First-principles data

Calculations on lithium at the zinc position (LiZn) in PdZnSr₂O₅ (space group Cmc2₁) with HSE06 (remark: further charges may be stable) yield a transition level above valence band (+1/-1) of 0.76 eV and a transition level below conduction band (+1/-1) of 1.15 eV.
Calculations on fluorine at the oxygen position (FO) in Ba₂BO₃Br (space group P3̄m1) (Δμ at the growth limit of lowest defect ΔH_f) with r2SCAN with HSE06 band edges (remark: further charges may be stable) yield a formation energy with Fermi level at valence band top (charge +1) of -2.08 eV, a formation energy with Fermi level at valence band top (charge 0) of 1.71 eV and a formation energy with Fermi level at valence band top (charge -1) of 7.03 eV.
Calculations on a beta-WSi₂(101̄1) slab (Si-terminated, with WSi beneath, from the bulk band edges) with r2SCAN yield an electron affinity of 4.4 eV.
Calculations on F on O's site in Rh2O3 (space group Pbcn) (site 4c at 0 0.55 0.25, in the growth that favours it most) with r2SCAN with HSE06 band edges yield a formation energy with Fermi level in mid gap of 1.03 eV.